crystal  symmetry  theory  E_form [eV per atom]
strontium metatantalate (SrTa2O6)  C2/m, monoclinic  r²SCAN  -3.24